Simulation summary

crystal	case	theory	remark	mean static permittivity (at fixed strain)	static permittivity normal to the film (at fixed strain)	mean optical permittivity	static permittivity along the long axis a (at fixed strain)	static permittivity along b (at fixed strain)	static permittivity along the polar axis c (at fixed strain)
polar orthorhombic (Pca21) Hf0.5Zr0.5O2 with Ba on 6.25% of the cation sites and compensating vacancies on 3.12% of the O sites	(001) film at +2% biaxial strain, one quasi-random Hf15Zr15Ba2O62 cell	r²SCAN+rVV10	not checked against measurements	26.4	28.3	4.81	23.3	27.6	28.3